ordered W₀.₅Mo₀.₅S₂ in #35, mobile electrons by r2SCAN with spin–orbit coupling (remark: The undoped crystal's own electrons and holes change the coefficient by 10 μV/K or more up to 10¹⁸ per cm³ at 900 K, and the second set's often at heavier doping and lower temperature too. Those values hang on the gap, and on giving electrons and holes the same relaxation time. r2SCAN usually makes a gap too narrow. HSE06 gives these bands a gap of 1.49 eV) => Seebeck coefficient at 600 K and a carrier concentration of 1e+18 cm⁻³ -687 uV/K, Seebeck coefficient at 600 K and a carrier concentration of 1e+19 cm⁻³ -490 uV/K, Seebeck coefficient at 600 K and a carrier concentration of 1e+20 cm⁻³ -300 uV/K, Seebeck coefficient at 600 K and a carrier concentration of 1e+21 cm⁻³ -136 uV/K
TeSe₃O in #1, p-type conduction by r2SCAN with spin–orbit coupling (remark: The undoped crystal's own electrons and holes change the coefficient by 10 μV/K or more up to 10¹⁸ per cm³ at 900 K, and the second set's often at heavier doping and lower temperature too. Those values hang on the gap, and on giving electrons and holes the same relaxation time. r2SCAN usually makes a gap too narrow. HSE06 gives these bands a gap of 1.70 eV) => Seebeck coefficient at 600 K and a carrier concentration of 1e+18 cm⁻³ 614 uV/K, Seebeck coefficient at 600 K and a carrier concentration of 1e+19 cm⁻³ 416 uV/K, Seebeck coefficient at 600 K and a carrier concentration of 1e+20 cm⁻³ 227 uV/K, Seebeck coefficient at 600 K and a carrier concentration of 1e+21 cm⁻³ 81 uV/K
In₂SiF₆ in #69, p-type conduction by r2SCAN with spin–orbit coupling => Seebeck coefficient at 600 K and a carrier concentration of 1e+18 cm⁻³ 611 uV/K, Seebeck coefficient at 600 K and a carrier concentration of 1e+19 cm⁻³ 414 uV/K, Seebeck coefficient at 600 K and a carrier concentration of 1e+20 cm⁻³ 220 uV/K, Seebeck coefficient at 600 K and a carrier concentration of 1e+21 cm⁻³ 68 uV/K
K₂ZnGe₂O₆ in #20, mobile electrons by HSE06 with spin–orbit coupling => Seebeck coefficient at 600 K and a carrier concentration of 1e+18 cm⁻³ -472 uV/K, Seebeck coefficient at 600 K and a carrier concentration of 1e+19 cm⁻³ -277 uV/K, Seebeck coefficient at 600 K and a carrier concentration of 1e+20 cm⁻³ -109 uV/K